Computed values

Ca2As2O7 (P41212), temperature: 300 by Boltzmann equation in PET-MAD, on a structure that the potential relaxed and DFT didn't → mean lattice thermal conductivity at 300 K by the Boltzmann equation in a learned potential 2.62 W/(m K), lattice thermal conductivity in its best direction at 300 K by the Boltzmann equation in a learned potential 2.67 W/(m K), lattice thermal conductivity in its worst direction at 300 K by the Boltzmann equation in a learned potential 2.51 W/(m K), ratio of the best direction's lattice thermal conductivity to the worst's at 300 K by the Boltzmann equation in a learned potential 1.06, mean lattice thermal conductivity with one isotope of each element at 300 K by the Boltzmann equation in a learned potential 2.62 W/(m K), mean width of the phonons, as a share of their frequency, at 300 K by the Boltzmann equation in a learned potential 2.63 %
FeGeO3 (Pmma) by r2SCAN+U → formation energy -1.69 eV per atom
pyrite-type MgSe2 (Pa-3, cubic) by r2SCAN (remark: with a line 82% as strong at 246 cm⁻¹) → strongest infrared line 233 cm⁻¹
Fe4RuSi5 (R-3m, rhombohedral) by PBEsol → bulk modulus 261 GPa
HfN6Re2W (Amm2, orthorhombic), (031)-oriented surface by r2SCAN → surface energy 2.73 J/m²
tantalum disilicide (TaSi2) (I4/mmm, tetragonal), (001)-oriented surface by PBEsol → surface energy 2.14 J/m²
IrGe2 (Fm-3m) by r2SCAN+rVV10 → spin polarisation of the current, negative for the minority spin 0.00 %, root-mean-square Fermi velocity 8.41 10⁵ m/s, lowest plasma frequency of any direction 6.37 eV, resistivity times mean free path 10.6 10⁻¹⁶ Ω m², resistivity times mean free path, along the best axis 10.6 10⁻¹⁶ Ω m², resistivity times mean free path, along the worst axis 10.6 10⁻¹⁶ Ω m²
Nb2SbTe6Zr (I4/mmm, tetragonal) by r2SCAN+rVV10 → magnetic moment 0.00 μB per atom